First-principles data

formula  symmetry  theory  remark  energy of mixing from KCu2NbS4 and TlCu2NbS4 in the Ama2 structure [meV/atom]
KTlCu4Nb2S8  #6  DFT-PBEsol  doubtful: the cell and its end members may not have kept one structure  -0.150